Computed values

Formula & Space group & Method & Result \\
\hline
hexagonal Al$_{2}$IrPdTi$_{2}$ & P$\bar{6}$m2, hexagonal & r2SCAN meta-GGA & color coordinate L* 80; a* 0.00; b* coordinate in CIELAB colour space 3; chroma in the CIE L*a*b* colour space 3 \\
hexagonal AuInMg & P$\bar{6}$2m, hexagonal & r2SCAN meta-GGA & minimum Au–In interatomic distance 2.79 angstrom; minimum Mg–Au interatomic distance 2.96 angstrom \\